Calculated properties

a 4-atom Nb cluster on bare GaN(10-10), lowest form found, unreacted with the surface by rev-vdW-DF2 (remark: the same calculation in r2SCAN+rVV10 missed its lab check; the intact adatom is only metastable; the flat form isn't level) -> island binding energy per atom with respect to well-separated adatoms (> 0 if bound) 0.38 eV, ΔE for detaching one adatom to infinite separation on the surface 0.81 eV
In5/Pt(111), lowest form found, unreacted with the surface by r2SCAN+rVV10 (remark: this method missed its lab check; a larger cell may hold a lower, longer shape; the program warned about an electronic state) -> island binding energy per atom with respect to well-separated adatoms (> 0 if bound) -0.11 eV, ΔE for detaching one adatom to infinite separation on the surface -0.17 eV, cohesive energy per atom of the adsorbed cluster, including its bonding to the surface, vs. free atoms (positive = bound) 4.06 eV, ΔE of fission into supported clusters of size 3 and 2 -0.24 eV
a 5-atom Sn cluster on Mo(110), with half a layer of O in threefold hollows (2×1), lowest form found, unreacted with the surface by RPBE (remark: the same calculation in r2SCAN+rVV10 missed its lab check; a larger cell may hold a lower, longer shape) -> island binding energy per atom with respect to well-separated adatoms (> 0 if bound) -0.09 eV, ΔE for detaching one adatom to infinite separation on the surface 0.13 eV, cohesive energy per atom of the adsorbed cluster, including its bonding to the surface, vs. free atoms (positive = bound) 2.72 eV, ΔE of fission into supported clusters of size 3 and 2 -0.25 eV
W_4 cluster on the clean wurtzite ZnO(10-10) surface, lowest form found, unreacted with the surface by r2SCAN+rVV10 (remark: this method missed its lab check; rests on an intact structure that is metastable against reacting with the surface) -> island binding energy per atom with respect to well-separated adatoms (> 0 if bound) 2.44 eV, ΔE for detaching one adatom to infinite separation on the surface 3.42 eV
a 5-atom Ta cluster on monolayer MoTe2, lowest form found, unreacted with the surface by PBEsol (remark: the same calculation in r2SCAN+rVV10 missed its lab check; rests on an intact structure that is metastable against reacting with the surface) -> island binding energy per atom with respect to well-separated adatoms (> 0 if bound) 3.21 eV, ΔE for detaching one adatom to infinite separation on the surface 4.58 eV, ΔE of fission into supported clusters of size 3 and 2 5.58 eV
Zn_2 on clean tetragonal W2N(001) (β-Mo2N structure), lowest form found, unreacted with the surface by PBEsol (remark: the same calculation in r2SCAN+rVV10 missed its lab check; the surface is metastable, as it has a lower form) -> island binding energy per atom with respect to well-separated adatoms (> 0 if bound) -0.29 eV, ΔE for detaching one adatom to infinite separation on the surface -0.59 eV, energy per atom above the bulk-metal reference -0.14 eV, cohesive energy per atom of the adsorbed cluster, including its bonding to the surface, vs. free atoms (positive = bound) 1.72 eV
a 5-atom Pd cluster on hydroxylated monoclinic HfO2(-111), with 2.3 terminal OH and 2.3 bridging OH per nm², lowest form found, unreacted with the surface by rev-vdW-DF2 (remark: the same calculation in r2SCAN+rVV10 missed its lab check; a cluster changed between flat and heaped in this method) -> island binding energy per atom with respect to well-separated adatoms (> 0 if bound) 0.16 eV, energy per atom above the bulk-metal reference 1.49 eV, cohesive energy per atom of the adsorbed cluster, including its bonding to the surface, vs. free atoms (positive = bound) 2.53 eV, ΔE of fission into supported clusters of size 3 and 2 1.65 eV
cluster of 2 Re atoms on a single layer of 1T-PtSe2, lowest form found, unreacted with the surface by r2SCAN+rVV10 (remark: this method missed its lab check; rests on an intact structure that is metastable against reacting with the surface) -> island binding energy per atom with respect to well-separated adatoms (> 0 if bound) 1.03 eV, ΔE for detaching one adatom to infinite separation on the surface 2.05 eV, energy per atom above the bulk-metal reference 4.74 eV, cohesive energy per atom of the adsorbed cluster, including its bonding to the surface, vs. free atoms (positive = bound) 3.22 eV
Mg_4 on clean Ge(100)-p(2×2) with buckled dimers, lowest form found, unreacted with the surface by PBEsol (remark: the same calculation in r2SCAN+rVV10 missed its lab check; an atom lies within the surface; the flat form isn't level) -> island binding energy per atom with respect to well-separated adatoms (> 0 if bound) 0.10 eV, energy per atom above the bulk-metal reference -0.17 eV, cohesive energy per atom of the adsorbed cluster, including its bonding to the surface, vs. free atoms (positive = bound) 1.89 eV, ΔE of fission into supported clusters of size 2 and 2 0.36 eV
Sn_4 on clean NiAl(110), lowest form found, unreacted with the surface by r2SCAN+rVV10 (remark: this method missed its lab check) -> island binding energy per atom with respect to well-separated adatoms (> 0 if bound) 0.22 eV, ΔE for detaching one adatom to infinite separation on the surface 0.40 eV, cohesive energy per atom of the adsorbed cluster, including its bonding to the surface, vs. free atoms (positive = bound) 4.09 eV, ΔE of fission into supported clusters of size 2 and 2 0.42 eV
a 6-atom Nb cluster on Ta(110), lowest form found, unreacted with the surface by PBEsol (remark: the same calculation in r2SCAN+rVV10 missed its lab check) -> island binding energy per atom with respect to well-separated adatoms (> 0 if bound) 0.77 eV, ΔE for detaching one adatom to infinite separation on the surface 0.98 eV, energy per atom above the bulk-metal reference 0.43 eV, ΔE of fission into supported clusters of size 4 and 2 1.09 eV, ΔE of fission into supported clusters of size 3 and 3 1.23 eV
a 5-atom Sn cluster on Ag(111), lowest form found, unreacted with the surface by RPBE (remark: the same calculation in r2SCAN+rVV10 missed its lab check) -> island binding energy per atom with respect to well-separated adatoms (> 0 if bound) 0.61 eV, ΔE for detaching one adatom to infinite separation on the surface 0.71 eV, cohesive energy per atom of the adsorbed cluster, including its bonding to the surface, vs. free atoms (positive = bound) 2.85 eV, ΔE of fission into supported clusters of size 3 and 2 0.73 eV
Re5 cluster on freestanding monolayer MoS2 with one in 16 top S atoms missing, lowest form found, unreacted with the surface by rev-vdW-DF2 (remark: the same calculation in r2SCAN+rVV10 missed its lab check; each separated part has a vacancy of its own; rests on an intact structure that is metastable against reacting with the surface) -> island binding energy per atom with respect to well-separated adatoms (> 0 if bound) 0.83 eV, ΔE for detaching one adatom to infinite separation on the surface 0.60 eV, ΔE of fission into supported clusters of size 3 and 2 2.73 eV
a 3-atom Zn cluster on bare RuAl(110), lowest form found, unreacted with the surface by RPBE (remark: the same calculation in r2SCAN+rVV10 missed its lab check) -> island binding energy per atom with respect to well-separated adatoms (> 0 if bound) 0.13 eV, ΔE for detaching one adatom to infinite separation on the surface 0.21 eV, energy per atom above the bulk-metal reference -0.56 eV, cohesive energy per atom of the adsorbed cluster, including its bonding to the surface, vs. free atoms (positive = bound) 1.30 eV
2-atom palladium nucleus on the surface of monolayer MoSe2, lowest form found, unreacted with the surface by r2SCAN+rVV10 (remark: this method missed its lab check) -> island binding energy per atom with respect to well-separated adatoms (> 0 if bound) 0.05 eV, ΔE for detaching one adatom to infinite separation on the surface 0.10 eV, cohesive energy per atom of the adsorbed cluster, including its bonding to the surface, vs. free atoms (positive = bound) 2.53 eV
Ag_n (n = 6) on bare rutile-phase TiO2(110), lowest form found, unreacted with the surface by PBEsol (remark: the same calculation in r2SCAN+rVV10 missed its lab check; depends on the slab's thickness) -> island binding energy per atom with respect to well-separated adatoms (> 0 if bound) 1.08 eV, ΔE for detaching one adatom to infinite separation on the surface 1.16 eV, energy per atom above the bulk-metal reference 1.07 eV, cohesive energy per atom of the adsorbed cluster, including its bonding to the surface, vs. free atoms (positive = bound) 2.02 eV, ΔE of fission into supported clusters of size 4 and 2 1.41 eV, ΔE of fission into supported clusters of size 3 and 3 0.78 eV
Co_3 on clean RuO2(110), lowest form found, unreacted with the surface by r2SCAN+rVV10 (remark: this method missed its lab check; rests on an intact structure that is metastable against reacting with the surface; the slab's magnetism may be an artefact) -> island binding energy per atom with respect to well-separated adatoms (> 0 if bound) 0.22 eV
Pd_2 on H-terminated Si(100)-(2×1), one H per dimer atom, lowest form found, including any reaction with the surface by HSE06+D3(BJ)//r2SCAN+rVV10 (remark: the same calculation in r2SCAN+rVV10 missed its lab check; an atom lies within the surface; it reacts with the surface, and a lower structure may well be missing) -> island binding energy per atom with respect to well-separated adatoms (> 0 if bound) -0.05 eV, cohesive energy per atom of the adsorbed cluster, including its bonding to the surface, vs. free atoms (positive = bound) 3.59 eV